amorphous InGaZnO4, O atom (bonded to 2 In and 1 Ga; to 2 In, 1 Ga and 1 Zn without the defect; 3.32 Å from the defect) at interstitial H (charge -1; as a hydroxyl; nearest metals Ga at 2.3 Å, In at 2.4 Å, Ga at 2.4 Å, Ga at 2.6 Å and In at 3.0 Å) by HSE06 on r2SCAN geometries (remark: such values missed their lab check; a learned potential made the glass; metals trap two of the electrons, and in HSE06 such forms are almost never as stable as charge +1; includes a lasting rearrangement of the glass) → ¹⁷O QCC (C_Q) 4.98 MHz